C2H2Cl4 (P21/c) by PBE0-1/3 => theoretical band gap 8.35 eV
Rh7Ag (Fm-3m) by PBEsol => compression modulus 266 GPa
tetragonal Ca4Mg4Si3Ge (I4mm), +1% (001) biaxial strain by PBEsol => theoretical band gap 0.00 eV
Ba3La6CoIr2 (P-31m) by HSE06 => theoretical band gap 0.00 eV
rhombohedral Ti4IrNi3 (R-3m), +1.6% (0001) biaxial strain by HSE03 => atomic volume 13.9 Å^3/atom
tetragonal PtNi4 (I4/mmm) by PBEsol => magnetic moment per atom 0.54 Bohr magnetons per atom
tetragonal BaLaMn2S5 (P4/mmm), +1.5% (001) biaxial strain by PBEsol => ⟨σ_∥⟩ (tension positive) 2.344 GPa
rhombohedral BiAlO3, ε_[11-20] = -1.2%, uniaxial by PBEsol => m_e* 0.38 m0
U2NiZnSn2 (P-6m2), +1% biaxial strain in the (0001) plane by PBEsol => atomic volume 19.3 Å^3/atom
Hf3NbCN2 (Imm2), +1% uniaxial strain along [001] by rSCAN => D(E) averaged from about 0.2 eV below to about 0.2 eV above E_F 0.394 states/eV per atom
tetragonal uranium diarsenide (P4/nmm) by HISS => magnetic moment per atom 0.68 Bohr magnetons per atom
rhombohedral Cu2Cr3TaS8 (R-3m) by PBEsol (remark: not the ground state) => single-crystal elastic constant C13 62.68 GPa, single-crystal elastic constant C33 123.5 GPa, single-crystal elastic constant C44 37.95 GPa, maximum spin magnetic moment on a single atom 2.580 μ_B, Poisson's ratio ν_H in the Hill approximation 0.315, aggregate compressional wave velocity V_P 5.368 km/s
tetragonal TiAl8 (I4/mmm) by MS2 => theoretical band gap 0.00 eV
Mg2GeO4 (Fd-3m) by DD-RSH-CAM => theoretical minimum direct band gap 7.228 eV; vs measured: Mg2GeO4 (spinel, Fd-3m): optical gap 5.1 eV (film, spectroscopic ellipsometry)
tetragonal EuPtGe3 (I4mm), +1.5% shear, axes [100] and [001] by PBEsol => mean nearest-neighbor separation 2.604 angstrom, shortest Eu–neighbor distance in the first coordination shell 3.232 angstrom, largest Eu–ligand distance in the first coordination shell 3.500 angstrom
monoclinic Ga2Si2O7 (C2/m), ε_[001] = -1.2%, uniaxial by PBEsol => theoretical minimum direct band gap 3.675 eV